| formula | symmetry | functional | shear modulus μ [GPa] | elastic modulus (E) [GPa] | lateral contraction ratio ν | ρ [g/cm3] | bulk modulus of elasticity [GPa] | universal elastic anisotropy (A_U) |
|---|---|---|---|---|---|---|---|---|
| Ni4Sb3Te5 | R3 | DFT (r2SCAN) | 47.3 | 119 | 0.26 | 8.03 | 83.9 | 0.13 |
| Ba3FeIr2O9 | P63/mmc | r2SCAN+U | 58.8 | 154 | 0.31 | 8.13 | 138 | 0.32 |
| ZrNiCuAl | P-3m1 | DFT (r2SCAN) | 73.9 | 190 | 0.29 | 6.71 | 148 | 0.16 |
| Rb4CaBr6 | R-3c | r2SCAN+rVV10 | 9.4 | 23.5 | 0.26 | 3.56 | 16.0 | 0.21 |
| BaPdGa2Ge | I4mm | DFT (r2SCAN) | 30.3 | 79.1 | 0.31 | 6.93 | 67.7 | 0.20 |
| Ba2MgAu3Zn4 | P-4m2 | DFT (r2SCAN) | 16.1 | 44.1 | 0.37 | 8.30 | 55.6 | 0.57 |
| Mg3WIr4 | P4/mmm | DFT (r2SCAN) | 107 | 272 | 0.27 | 14.4 | 198 | 0.36 |
| Cs3MnZr7Cl20 | R-3c | r2SCAN+rVV10 | 13.6 | 33.7 | 0.24 | 3.61 | 21.6 | 0.22 |